Calculated properties

r2SCAN predicts that a Zn atom (bonded to 4 O; 3.56 Å from the defect) at interstitial H (charge +1; as a hydroxyl; nearest metals In at 2.6 Å, Zn at 2.7 Å, In at 2.8 Å, Ga at 3.0 Å and In at 3.1 Å) in underdense amorphous InGaZnO₄ of density 5.53 g/cm³ (remark: not checked against measurements; a learned potential made the glass; without the cell's charged background, about 0.2 eV higher per unit of positive charge; with the core hole its sign may differ) has an initial-state Zn 1s binding-energy shift (relative to its element's mean in the defect-free film) of 0.11 eV and an initial-state Zn 1s binding-energy shift (relative to the same atom without the defect) of -0.01 eV.